DFT results

Q: What does PET-OMat-S (machine-learned potential) give for LaPt4Al3 [R-3m, rhombohedral] (biaxially strained by +2.25% in the (11-20) plane)?
A: The lowest optical phonon at the zone centre (negative if imaginary) is 56.21 cm⁻¹.

Q: What does PBEsol give for Cs3Ag2AuCl6 [C2/m, monoclinic]?
A: The mean distance from the Cs site to its 6 nearest neighbours is 3.448 Å.

Task: estimate the MACE-MPA-0 (machine-learned potential) result for MgCdZn5Te7 [R3m, rhombohedral].
Answer: formation energy -0.5 eV per atom

Task: estimate the spline MEAM (force field) result for titanium (Ti) [P6/mmm, hexagonal] (uniaxial [1-100] strain of +2.4%).
Answer: energy relative to the unstrained cell 3.469 meV/atom and uniaxial stress, positive in tension 2.591 GPa

Task: estimate the r²SCAN+D3(BJ) result for Zr2TiSe4S2 [C2/m, monoclinic].
Answer: mean distance from the Zr site to its 6 nearest neighbours 2.636 Å

Task: estimate the vdW-DF3-opt1 result for ZnSnP2 [P-4m2] (-2% biaxial strain in the (001) plane).
Answer: volume 22 Å³ per atom

Task: estimate the M11 result for Ca2SnSe3 [P-3m1, trigonal].
Answer: calculated smallest direct gap 5.944 eV

Task: estimate the WC result for tetragonal silver gallium disulfide (uniaxial [001] strain of -1.5%).
Answer: energy relative to the unstrained cell 0.428 meV/atom and uniaxial stress, positive in tension -0.417 GPa

Task: estimate the N12 result for Ti3S4Te2 [P-3m1, trigonal] (remark: doubtful: it includes the strain energy of another functional's geometry).
Answer: formation energy -1.0 eV per atom

Task: estimate the PET-OMat-S (machine-learned potential) result for ZrNbSb [I4/mmm, tetragonal].
Answer: formation energy -0.5 eV per atom

Q: What does PBEsol give for In5AsSb4 [I-4, tetragonal]?
A: The shear modulus (Hill average) is 21.52 GPa, the Young's modulus (Hill average) is 55.69 GPa, the elastic constant C11 is 69.10 GPa, the elastic constant C12 is 30.35 GPa, the elastic constant C13 is 35.51 GPa and the elastic constant C33 is 64.26 GPa.

Task: estimate the PBEsol on HSE06 bands+SOC result for InGa2AlP4 [P-42m, tetragonal] (biaxially strained by +0.5% in the (001) plane).
Answer: electron mobility at 300 K (mean over directions) 373.0 cm²/(V s), electron mobility at 300 K (in the strained plane, on average) 436.4 cm²/(V s), electron mobility at 300 K (normal to the strained plane) 246.1 cm²/(V s), hole mobility at 300 K (mean over directions) 236.5 cm²/(V s), hole mobility at 300 K (in the strained plane, on average) 205.6 cm²/(V s) and hole mobility at 300 K (normal to the strained plane) 298.3 cm²/(V s)